Task: estimate the r²SCAN+rVV10 result for a self-trapped electron in Ba4In2Se5Te2 [P4/mbm].
Answer: self-trapping energy E_ST 0.26 eV, level depth from the CBM (E_CBM − E) 0.77 eV, lattice deformation energy 0.51 eV and hopping activation energy E_a 0.10 eV

Task: estimate the r²SCAN+rVV10 with HSE06 band edges result for a Cd vacancy in Cd4Se3Te [R3m] (site 3a at 0 0 0) (remark: further charges may be stable).
Answer: (-/2-) double acceptor level above the valence band 0.61 eV and (-/2-) double acceptor level below the conduction band 0.30 eV

Q: What does DFT-r2SCAN give for the (111) surface of TiFe [Pm-3m] (ending in half a plane of Fe over Ti)?
A: The E_surf is 3.25 J/m2.

Task: estimate the DFT-r2SCAN result for Sr at the Zr position complexed with Ge at the Zr position in monoclinic O2Zr [P2_1/c].
Answer: metastable (-/2-) double acceptor level above the valence band 0.83 eV, metastable (2-/3-) triple acceptor level above the valence band 3.87 eV and metastable (3-/4-) transition level above the valence band 3.25 eV